Relaxed structures from a DFT study of Pb on Si's site at the perfect 60° dislocation in Si (Fd-3m)

They can include metastable forms and reference structures, such as a clean host or a free molecule. Learned potentials proposed many of the starting structures, and made any amorphous part.

The defect in the dipole's cell (PbSi575), relaxed in r2SCAN:
576
Lattice="18.2425 -18.9558 -1.0481 21.6862 18.9558 0.6063 0 0 15.3992" pbc="T T T"
Si 23.789 -0.41 -0.16
Si 25.926 0.428 -0.166
Si 17.623 -2.763 -0.06
Si 19.825 -16.2 0.007
Si 22.11 -15.403 0.021
Si 22.254 -5.933 0.05
Si 15.474 -3.599 0.008
Si 22.094 -3.567 -0.032
Si 24.299 -2.748 -0.01
Si 15.489 -15.43 0.064
Si 15.64 -13.079 0.133
Si 22.274 -13.036 0.07
Si 17.845 -12.251 0.087
Si 24.548 -12.273 0.112
Si 17.889 -9.891 0.106
Si 24.591 -9.88 0.109
Si 20.099 -9.089 0.082
Si 13.498 -6.834 0.145
Si 20.043 -6.726 0.051
Si 26.834 -6.655 0.124
Si 15.639 -5.951 0.086
Si 29.074 -3.299 0.138
Si 11.298 -3.18 0.142
Si 13.54 -9.151 0.173
Si 26.848 -9.079 0.169
Si 29.087 -5.756 0.185
Si 11.34 -9.882 0.341
Si 10.892 -0.932 0.33
Si 31.535 -2.63 0.35
Si 9.126 -6.142 0.481
Si 38.804 -0.425 0.51
Si 32.284 -0.338 0.506
Si 34.547 0.397 0.54
Si 6.912 -6.785 0.603
Si 9.143 -3.857 0.586
Si 34.955 2.741 0.725
Si 4.991 -2.747 0.754
Si 30.805 3.827 0.898
Si 33.027 6.768 0.878
Si 5.438 -0.411 0.967
Si 7.712 0.31 1.037
Si 1.153 0.413 0.971
Si 30.813 6.116 0.998
Si 8.402 2.619 1.133
Si 28.596 9.865 1.138
Si 29.067 0.873 1.325
Si 28.655 3.126 1.324
Si 10.842 3.29 1.342
Si 10.841 5.744 1.296
Si 26.438 6.817 1.331
Si 13.086 9.062 1.315
Si 26.397 9.134 1.305
Si 24.301 13.068 1.347
Si 17.676 5.912 1.433
Si 24.298 5.93 1.392
Si 13.093 6.636 1.36
Si 19.887 6.708 1.43
Si 19.836 9.072 1.4
Si 15.342 9.863 1.374
Si 22.047 9.877 1.375
Si 22.096 12.236 1.394
Si 15.389 12.258 1.372
Si 17.664 13.021 1.412
Si 24.458 15.42 1.416
Si 15.62 2.725 1.496
Si 22.308 2.746 1.541
Si 17.828 3.546 1.515
Si 24.463 3.575 1.468
Si 17.833 15.39 1.462
Si 20.12 16.189 1.474
Si 13.972 -0.458 1.675
Si 20.517 -0.418 1.733
Si 16.109 0.387 1.664
Si 22.688 0.401 1.749
Si 27.166 -0.308 1.789
Si 18.763 -15.398 1.944
Si 18.749 -3.572 1.882
Si 25.532 -3.506 1.947
Si 14.374 -2.809 1.927
Si 20.931 -2.764 1.871
Si 16.528 -16.235 1.968
Si 18.932 -13.039 2.001
Si 21.169 -12.239 1.997
Si 21.219 -9.872 2.006
Si 16.795 -9.098 2.036
Si 23.456 -9.084 2.023
Si 16.735 -6.746 2.012
Si 23.414 -6.706 1.986
Si 18.918 -5.931 1.968
Si 25.647 -5.889 2.025
Si 12.362 -3.908 2.047
Si 27.771 -2.618 2.009
Si 14.58 -12.26 2.066
Si 14.612 -9.924 2.095
Si 27.974 -9.923 2.113
Si 30.226 -6.616 2.135
Si 12.434 -6.19 2.122
Si 32.518 -5.879 2.245
Si 10.236 -9.163 2.304
Si 32.639 -3.492 2.284
Si 34.992 -2.759 2.348
Si 31.206 0.706 2.322
Si 10.228 -6.863 2.366
Si 8.124 -2.951 2.546
Si 35.536 -0.433 2.454
Si 37.796 0.381 2.461
Si 5.864 -5.964 2.55
Si 5.938 -3.638 2.647
Si 33.969 3.619 2.672
Si 10.845 -0.9 2.774
Si 31.768 2.941 2.771
Si 34.061 5.948 2.775
Si 2.195 -0.397 2.896
Si 4.483 0.405 2.935
Si 8.568 -0.67 2.957
Si 4.955 2.742 2.994
Si 29.716 6.824 2.972
Si 29.698 9.128 3.033
Si 7.301 3.464 3.06
Si 7.421 5.855 3.094
Si 27.547 6.05 3.238
Si 9.709 6.598 3.198
Si 11.961 9.904 3.221
Si 25.308 9.936 3.223
Si 12.148 2.624 3.322
Si 27.649 3.726 3.345
Si 14.285 5.878 3.306
Si 16.519 6.692 3.344
Si 23.19 6.725 3.315
Si 16.481 9.072 3.309
Si 23.137 9.08 3.292
Si 18.72 9.859 3.324
Si 18.772 12.228 3.334
Si 25.343 12.262 3.257
Si 21.013 13.029 3.329
Si 25.561 2.795 3.413
Si 14.394 3.495 3.384
Si 21.173 3.557 3.445
Si 21.006 5.916 3.362
Si 21.191 15.389 3.388
Si 23.434 16.222 3.369
Si 12.686 0.305 3.503
Si 18.99 2.747 3.461
Si 17.21 -0.426 3.634
Si 19.371 0.398 3.627
Si 23.901 -0.394 3.695
Si 26.063 0.481 3.698
Si 22.103 -3.558 3.816
Si 17.629 -2.769 3.797
Si 24.316 -2.741 3.842
Si 19.827 -16.197 3.858
Si 15.474 -15.43 3.902
Si 22.108 -15.395 3.87
Si 22.274 -13.029 3.92
Si 17.842 -12.252 3.935
Si 20.1 -9.087 3.929
Si 20.047 -6.722 3.897
Si 15.638 -5.958 3.942
Si 22.259 -5.925 3.897
Si 15.484 -3.604 3.853
Si 11.22 -2.999 3.856
Si 15.633 -13.076 3.971
Si 24.547 -12.267 3.959
Si 17.889 -9.891 3.954
Si 24.593 -9.875 3.957
Si 26.848 -9.076 4.017
Si 13.51 -6.873 4.049
Si 26.837 -6.65 3.972
Si 29.089 -5.762 4.034
Si 29.079 -3.312 3.985
Si 13.543 -9.183 4.053
Si 11.337 -9.904 4.196
Si 31.511 -2.641 4.195
Si 32.097 -0.312 4.241
Si 9.135 -6.096 4.318
Si 34.431 0.408 4.337
Si 6.922 -6.757 4.443
Si 9.134 -3.798 4.41
Si 38.823 -0.433 4.371
Si 5.016 -2.748 4.62
Si 34.934 2.737 4.562
Si 33.015 6.743 4.736
Si 1.146 0.418 4.819
Si 30.804 3.787 4.771
Si 5.542 -0.424 4.856
Si 30.8 6.085 4.861
Si 7.884 0.289 4.975
Si 8.435 2.625 4.993
Si 28.599 9.89 4.981
Si 26.423 6.861 5.126
Si 26.392 9.171 5.125
Si 10.857 3.298 5.201
Si 10.848 5.748 5.151
Si 24.295 5.943 5.237
Si 13.098 6.638 5.211
Si 13.088 9.063 5.166
Si 15.344 9.861 5.226
Si 22.047 9.876 5.224
Si 22.097 12.237 5.245
Si 15.392 12.254 5.225
Si 24.306 13.067 5.206
Si 15.608 2.725 5.342
Si 28.716 2.978 5.301
Si 24.446 3.588 5.323
Si 17.671 5.909 5.283
Si 19.884 6.707 5.282
Si 19.835 9.072 5.25
Si 17.666 13.015 5.263
Si 17.837 15.38 5.313
Si 24.473 15.42 5.278
Si 20.121 16.184 5.323
Si 22.298 2.754 5.384
Si 17.822 3.541 5.364
Si 13.835 -0.504 5.498
Si 15.999 0.376 5.499
Si 20.536 -0.417 5.56
Si 22.696 0.409 5.558
Si 18.756 -3.574 5.734
Si 20.937 -2.763 5.719
Si 27.243 -0.319 5.68
Si 16.514 -16.232 5.81
Si 18.756 -15.402 5.793
Si 21.167 -12.242 5.847
Si 23.414 -6.706 5.837
Si 18.927 -5.932 5.818
Si 12.289 -3.739 5.809
Si 25.536 -3.508 5.798
Si 14.375 -2.812 5.764
Si 18.927 -13.041 5.851
Si 14.595 -12.275 5.921
Si 21.217 -9.873 5.856
Si 16.8 -9.096 5.886
Si 23.455 -9.086 5.873
Si 16.744 -6.742 5.862
Si 12.385 -6.064 5.938
Si 25.648 -5.891 5.877
Si 27.784 -2.638 5.861
Si 14.629 -9.95 5.954
Si 27.975 -9.916 5.962
Si 30.229 -6.613 5.986
Si 10.238 -9.144 6.144
Si 32.518 -5.871 6.093
Si 32.642 -3.481 6.128
Si 10.219 -6.842 6.205
Si 34.99 -2.756 6.191
Si 31.375 0.657 6.239
Si 35.479 -0.42 6.256
Si 37.765 0.385 6.288
Si 5.881 -5.958 6.406
Si 8.186 -2.95 6.419
Si 29.092 0.883 6.404
Si 5.982 -3.628 6.511
Si 34.004 3.625 6.532
Si 31.817 2.941 6.634
Si 34.074 5.951 6.629
Si 2.183 -0.396 6.726
Si 4.449 0.416 6.745
Si 4.956 2.748 6.835
Si 29.707 6.851 6.812
Si 8.771 -0.727 6.915
Si 7.302 3.48 6.9
Si 7.421 5.866 6.938
Si 29.699 9.151 6.874
Si 27.501 6.176 7.049
Si 9.709 6.606 7.047
Si 27.573 3.892 7.108
Si 23.14 9.086 7.143
Si 11.963 9.908 7.072
Si 25.321 9.921 7.078
Si 25.359 12.255 7.111
Si 12.151 2.593 7.181
Si 25.558 2.797 7.249
Si 14.391 3.485 7.238
Si 14.282 5.87 7.159
Si 21.01 5.916 7.211
Si 16.516 6.687 7.196
Si 23.195 6.732 7.165
Si 16.479 9.067 7.16
Si 18.718 9.855 7.175
Si 18.771 12.223 7.185
Si 21.01 13.023 7.179
Si 21.185 15.383 7.236
Si 23.422 16.223 7.212
Si 18.988 2.747 7.309
Si 21.172 3.556 7.296
Si 17.205 -0.422 7.445
Si 12.75 0.279 7.427
Si 19.376 0.398 7.449
Si 23.815 -0.401 7.518
Si 25.955 0.446 7.503
Si 17.62 -2.763 7.638
Si 19.83 -16.2 7.705
Si 22.113 -15.402 7.72
Si 20.047 -6.724 7.749
Si 22.258 -5.926 7.748
Si 15.472 -3.599 7.707
Si 22.101 -3.561 7.665
Si 24.308 -2.738 7.686
Si 15.488 -15.431 7.762
Si 15.639 -13.08 7.831
Si 22.276 -13.034 7.769
Si 24.55 -12.271 7.811
Si 17.844 -12.25 7.785
Si 17.89 -9.891 7.804
Si 24.594 -9.876 7.808
Si 20.101 -9.087 7.78
Si 13.497 -6.833 7.843
Si 26.841 -6.648 7.823
Si 15.638 -5.951 7.785
Si 29.094 -3.302 7.841
Si 11.298 -3.179 7.842
Si 13.539 -9.15 7.872
Si 26.85 -9.074 7.868
Si 29.095 -5.756 7.887
Si 11.34 -9.879 8.04
Si 10.891 -0.931 8.032
Si 31.539 -2.629 8.054
Si 9.126 -6.14 8.18
Si 38.819 -0.429 8.203
Si 32.234 -0.319 8.159
Si 34.514 0.4 8.217
Si 6.912 -6.782 8.302
Si 9.143 -3.855 8.286
Si 34.955 2.736 8.425
Si 4.991 -2.748 8.454
Si 30.797 3.848 8.59
Si 33.025 6.772 8.577
Si 5.439 -0.413 8.668
Si 7.712 0.309 8.737
Si 1.163 0.411 8.668
Si 30.809 6.133 8.698
Si 8.402 2.619 8.833
Si 28.596 9.869 8.838
Si 29.046 0.918 8.86
Si 28.638 3.171 9.011
Si 10.842 3.29 9.042
Si 10.842 5.743 8.996
Si 26.426 6.839 9.015
Si 13.087 9.061 9.015
Si 26.391 9.151 8.997
Si 24.302 13.067 9.048
Si 17.675 5.912 9.133
Si 24.291 5.939 9.09
Si 13.094 6.635 9.06
Si 19.887 6.709 9.131
Si 19.836 9.072 9.1
Si 15.343 9.861 9.075
Si 22.047 9.877 9.075
Si 22.096 12.236 9.094
Si 15.39 12.255 9.074
Si 17.666 13.018 9.112
Si 24.458 15.418 9.117
Si 15.62 2.726 9.195
Si 22.297 2.749 9.236
Si 17.827 3.547 9.214
Si 24.447 3.585 9.165
Si 17.836 15.385 9.161
Si 20.123 16.186 9.172
Si 13.971 -0.458 9.376
Si 20.512 -0.418 9.416
Si 27.179 -0.294 9.447
Si 16.108 0.388 9.364
Si 22.681 0.404 9.419
Si 18.765 -15.398 9.641
Si 18.749 -3.571 9.579
Si 25.537 -3.499 9.643
Si 14.374 -2.808 9.627
Si 20.93 -2.764 9.566
Si 16.532 -16.236 9.662
Si 18.932 -13.038 9.699
Si 21.17 -12.238 9.695
Si 21.22 -9.871 9.705
Si 16.795 -9.098 9.734
Si 23.457 -9.082 9.722
Si 16.735 -6.745 9.71
Si 23.417 -6.702 9.684
Si 18.918 -5.931 9.665
Si 25.651 -5.884 9.724
Si 12.363 -3.907 9.746
Si 27.778 -2.608 9.698
Si 14.579 -12.26 9.764
Si 14.612 -9.924 9.793
Si 27.974 -9.923 9.811
Si 30.227 -6.618 9.837
Si 12.435 -6.189 9.821
Si 32.518 -5.879 9.946
Si 10.237 -9.159 10.003
Si 32.641 -3.491 9.984
Si 34.994 -2.761 10.045
Si 31.176 0.72 9.981
Si 10.229 -6.86 10.065
Si 35.544 -0.435 10.116
Si 37.801 0.38 10.142
Si 8.124 -2.952 10.246
Si 5.864 -5.965 10.252
Si 5.938 -3.638 10.348
Si 33.963 3.62 10.365
Si 10.845 -0.899 10.476
Si 31.758 2.947 10.457
Si 34.059 5.95 10.472
Si 2.196 -0.399 10.597
Si 4.484 0.404 10.636
Si 8.568 -0.67 10.658
Si 4.956 2.741 10.693
Si 29.718 6.832 10.674
Si 29.698 9.134 10.734
Si 7.301 3.464 10.759
Si 7.421 5.855 10.793
Si 27.535 6.087 10.917
Si 9.709 6.598 10.897
Si 11.962 9.903 10.921
Si 25.309 9.933 10.927
Si 12.149 2.624 11.023
Si 27.617 3.776 11.008
Si 14.286 5.877 11.007
Si 16.52 6.691 11.045
Si 23.19 6.727 11.017
Si 16.482 9.071 11.01
Si 23.136 9.081 10.994
Si 18.721 9.859 11.026
Si 18.773 12.227 11.035
Si 25.344 12.26 10.96
Si 21.014 13.028 11.03
Si 25.546 2.808 11.107
Si 14.395 3.494 11.085
Si 21.171 3.558 11.146
Si 21.006 5.916 11.062
Si 21.192 15.388 11.088
Si 23.435 16.22 11.07
Si 12.687 0.305 11.204
Si 18.989 2.747 11.161
Si 17.216 -0.424 11.331
Si 19.378 0.4 11.322
Si 26.021 0.483 11.333
Si 23.87 -0.399 11.361
Si 22.096 -3.561 11.512
Si 17.632 -2.767 11.496
Si 24.308 -2.746 11.534
Si 19.825 -16.197 11.557
Si 15.479 -15.428 11.594
Si 22.107 -15.396 11.569
Si 22.272 -13.031 11.618
Si 17.844 -12.251 11.632
Si 20.1 -9.088 11.628
Si 20.045 -6.723 11.595
Si 15.641 -5.955 11.641
Si 22.256 -5.929 11.595
Si 15.486 -3.601 11.552
Si 11.22 -3 11.556
Si 15.636 -13.074 11.668
Si 24.546 -12.269 11.657
Si 17.889 -9.891 11.652
Si 24.591 -9.877 11.655
Si 26.847 -9.078 11.715
Si 13.513 -6.869 11.748
Si 26.833 -6.655 11.671
Si 29.085 -5.761 11.732
Si 29.07 -3.31 11.679
Si 13.548 -9.177 11.752
Si 11.342 -9.893 11.895
Si 31.511 -2.634 11.895
Si 32.141 -0.312 11.884
Si 9.135 -6.097 12.018
Si 34.463 0.408 11.999
Si 6.922 -6.759 12.145
Si 9.135 -3.799 12.111
Si 38.815 -0.431 12.064
Si 5.016 -2.748 12.32
Si 34.94 2.741 12.252
Si 33.025 6.758 12.433
Si 1.141 0.418 12.516
Si 30.808 3.801 12.457
Si 5.539 -0.424 12.558
Si 30.815 6.095 12.56
Si 7.882 0.289 12.675
Si 8.435 2.625 12.693
Si 28.6 9.888 12.685
Si 26.428 6.852 12.837
Si 26.395 9.164 12.83
Si 28.693 3.064 12.924
Si 10.857 3.298 12.9
Si 10.848 5.748 12.851
Si 24.297 5.943 12.939
Si 13.098 6.637 12.911
Si 13.088 9.063 12.867
Si 15.344 9.861 12.926
Si 22.048 9.876 12.927
Si 22.098 12.237 12.946
Si 15.391 12.254 12.926
Si 24.308 13.064 12.909
Si 15.61 2.725 13.043
Si 24.445 3.587 13.028
Si 17.673 5.908 12.984
Si 19.886 6.705 12.984
Si 19.836 9.071 12.952
Si 17.666 13.016 12.963
Si 17.837 15.382 13.012
Si 24.474 15.418 12.98
Si 20.12 16.184 13.022
Si 22.297 2.752 13.084
Si 17.825 3.54 13.066
Si 13.84 -0.504 13.198
Si 16.005 0.376 13.199
Si 26.977 -0.459 13.327
Si 20.542 -0.415 13.259
Si 22.704 0.408 13.255
Si 18.757 -3.572 13.434
Si 20.938 -2.763 13.419
Si 16.51 -16.233 13.508
Si 18.752 -15.404 13.491
Si 18.923 -13.045 13.55
Si 21.162 -12.248 13.547
Si 23.395 -6.73 13.535
Si 18.929 -5.93 13.518
Si 12.29 -3.74 13.509
Si 25.495 -3.56 13.497
Si 14.376 -2.812 13.464
Si 27.725 -2.702 13.545
Si 14.609 -12.263 13.62
Si 21.209 -9.883 13.556
Si 16.806 -9.091 13.586
Si 23.445 -9.103 13.572
Si 16.747 -6.738 13.562
Si 12.386 -6.065 13.638
Si 25.624 -5.929 13.576
Si 14.636 -9.941 13.654
Si 27.974 -9.917 13.661
Si 30.225 -6.61 13.686
Si 10.239 -9.146 13.845
Si 32.515 -5.868 13.791
Si 32.641 -3.476 13.827
Si 10.219 -6.843 13.905
Si 34.989 -2.753 13.889
Si 35.474 -0.418 13.95
Si 31.679 0.682 13.935
Si 37.76 0.385 13.984
Pb 29.155 0.667 13.997
Si 5.881 -5.959 14.106
Si 8.185 -2.951 14.119
Si 5.982 -3.629 14.211
Si 34.032 3.653 14.225
Si 31.848 2.981 14.322
Si 34.091 5.973 14.327
Si 2.175 -0.394 14.426
Si 4.443 0.417 14.445
Si 4.954 2.748 14.535
Si 29.709 6.841 14.514
Si 8.77 -0.727 14.615
Si 7.301 3.479 14.6
Si 7.419 5.866 14.638
Si 29.7 9.143 14.576
Si 9.708 6.605 14.746
Si 27.593 3.862 14.81
Si 27.507 6.151 14.762
Si 23.142 9.083 14.845
Si 11.961 9.909 14.771
Si 25.325 9.912 14.785
Si 25.361 12.248 14.814
Si 12.151 2.593 14.881
Si 25.567 2.784 14.945
Si 14.391 3.484 14.938
Si 14.282 5.87 14.859
Si 21.014 5.914 14.913
Si 16.516 6.687 14.896
Si 23.199 6.729 14.869
Si 16.479 9.067 14.859
Si 18.717 9.857 14.875
Si 18.77 12.224 14.885
Si 21.009 13.025 14.879
Si 21.183 15.386 14.936
Si 23.42 16.225 14.912
Si 18.993 2.746 15.012
Si 21.177 3.553 15
Si 17.213 -0.421 15.147
Si 12.751 0.279 15.126
Si 19.387 0.398 15.154
